InFeB2O6 (space group R-3), -2% uniaxial strain along [11-20] by HSE06 (remark: not the ground state) -> volume per atom 9.6 Å³/atom
Y2GeS (space group R-3m) by GGA-PBEsol -> volume per atom 22.5 Å³/atom
Ir2PtCuAl4 (space group C222) by vdW-DF3-opt1 -> volume per atom 13.8 Å³/atom
B-vanadium pentoxide (space group C2/c), under +3% shear between [001] and [010] by r²SCAN -> frequency of the lowest Γ-point optical mode (negative values denote imaginary frequencies) 110.8 1/cm, mean high-frequency relative permittivity 7.882, directionally averaged long-wavelength refractive index 2.808 [experimental value: unstrained V2O5 (Pmmn): electronic permittivity 4, refractive index 2.42]
ZnSbO2I (space group P21/m) by LDA (remark: doubtful: it includes the strain energy of another functional's geometry) -> formation energy -1.27 eV/atom
Sn2HfSiO6 (space group R3) by r2SCAN+rVV10 -> formation energy -2.49 eV/atom
Zr2InSn (space group P4/mmm) by r²SCAN -> ab-plane electron-phonon resistivity at room temperature 14.65 μΩ·cm, phonon-limited resistivity along the c axis at room temperature 44.34 μΩ·cm, λe-ph 0.442, conduction-electron mean free path at room temperature 7.753 nm
Mo2IrCuAl2 (space group F222) by GGA-PBEsol -> bulk modulus 209 GPa
AlGaPN (space group I-4m2) by GAM -> density of states within about 0.4 eV of the Fermi energy 0.323 states/eV per atom
AgCuNiSnTe4 (space group I-4) by GGA-PBEsol (remark: without LO-TO splitting) -> highest optical phonon frequency at Γ 231 1/cm
Nb2Ti3Ir (space group R-3m), constrained to the Zr2Ti3Ir lattice by HSE06 -> frequency of the lowest Γ-point optical mode (negative values denote imaginary frequencies) 77.17 1/cm
ordered Mg0.25Hg0.75Te (space group P-43m) by r²SCAN (remark: doubtful: two programs disagree under PBEsol) -> average linear thermal expansion coefficient at room temperature 6.218 ×10⁻⁶ K⁻¹
SrPd3Au2 (space group Cmmm) by AM05 (remark: doubtful: the average over energy may be far from the value at the Fermi level itself, and can even change the other way) -> density of states within about 0.4 eV of the Fermi energy 0.562 states/eV per atom
Ti4IrPt (space group P4/mmm) by vdW-DF2 -> formation energy -0.72 eV/atom
K2PtS2 (space group Cmc21) by TASK (remark: doubtful) -> hole eff. mass (directional harmonic avg.) 2.079 m0
YRhH6 (space group R-3m) by SevenNet-0 (machine-learned potential) (remark: without LO-TO splitting) -> highest optical phonon frequency at Γ 1790 1/cm